compound  symmetry  case  theory  remark  result
pyrite-type magnesium peroxide  -  (1 0 0) face  r²SCAN+rVV10  -  ionization potential 5.95 eV
Ba<sub>6</sub>Ca<sub>2</sub>HgSe<sub>3</sub>O<sub>18</sub>  #71  -  derived from HSE06, and from the study of doping limits (r²SCAN, against HSE06's band edges)  -  width of the Fermi-level window between the doping limits 0.10 eV
Ti<sub>3</sub>CO<sub>3</sub>  #11  -  r²SCAN  -  D<sub>calc</sub> 4.54 g/cm³; energy above the lowest-energy combination of other phases 27 meV atom⁻¹; cohesion energy 6.86 eV per atom; N(E<sub>F</sub>) 0.25 per eV per atom
MgCuGe  P4/nmm  -  r²SCAN  -  elastic shear modulus 41 GPa; Young's modulus (Y) 105 GPa
LaRu2Si2  I4/mmm  -  r²SCAN, from the Fermi surface  -  mean free-carrier plasma frequency ω<sub>pl</sub> 4.19 eV
Ti<sub>5</sub>AlSb<sub>3</sub>  #62  -  r²SCAN  -  total magnetic moment per atom 0.00 μ_B/atom
Ag2InAlO4  P-3m1  -  HSE06  -  volume per atom 12.9 Å³/atom
Y<sub>5</sub>TaWO<sub>12</sub>  #2  (0 1 -1) face  r²SCAN  -  ionization potential 4.10 eV
KTl<sub>3</sub>Cr<sub>2</sub>V<sub>2</sub>F<sub>12</sub>  #115  -  r²SCAN  -  total magnetic moment per atom 0.00 μ_B/atom
HgMo2Te4  P-3m1  -  HSEsol  -  total magnetic moment per atom 0.00 μ_B/atom
Ta<sub>2</sub>NiTeSe<sub>4</sub>  #63  -  r²SCAN+rVV10  -  D<sub>calc</sub> 7.77 g/cm³; energy above the lowest-energy combination of other phases 19 meV atom⁻¹; cohesion energy 5.10 eV per atom; N(E<sub>F</sub>) 0.23 per eV per atom
Ti<sub>28</sub>Au<sub>12</sub>Si<sub>2</sub>C<sub>21</sub>  #147  -  r²SCAN  -  D<sub>calc</sub> 8.38 g/cm³; energy above the lowest-energy combination of other phases 22 meV atom⁻¹; cohesion energy 6.23 eV per atom; N(E<sub>F</sub>) 0.39 per eV per atom
KBaScMoO<sub>6</sub>  #129  -  r²SCAN  -  total magnetic moment per atom 0.00 μ_B/atom
Sc<sub>24</sub>Mg<sub>8</sub>B<sub>32</sub>F<sub>3</sub>  #156  -  r²SCAN  the magnetic order is undecided  total magnetic moment per atom 0.01 μ_B/atom
Li2Zn3S4  P-42m  -  r²SCAN  -  bulk elastic modulus 63 GPa
K<sub>2</sub>Ba<sub>3</sub>F<sub>8</sub>  #164  -  r²SCAN+rVV10  -  bulk elastic modulus 48 GPa